ZnSiN2 (space group P-6m2)
functional: DFT (LDA)
density of states within about 0.2 eV of the Fermi energy: 0.392 states/eV per atom

AlB3N4 (space group Imm2), at p = 3 GPa
functional: PET-MAD-S 1.6+D3(BJ) (machine-learned potential)
volume per atom: 9.1 Å³ per atom

YIn2GaO6 (space group R3)
functional: DFT (PBE)
electron band mass: 0.25 m₀

strontium zirconium ruthenium oxide (Sr2ZrRuO6) (space group I4/m), +2.4% (001) biaxial strain
functional: DFT (PBEsol)
magnetization M: 0.20 μ_B/atom